Computed values

* an interstitial H2 molecule in amorphous InGaZnO4 of low density (4.75 g/cm³): HISS (remark: a learned potential made the glass; not checked against measurements) standard deviation over void-adjacent sites of the lowest single-step barrier for H2 dissociation into a metal-bound H and a hydroxyl in charge state 0 0.04 eV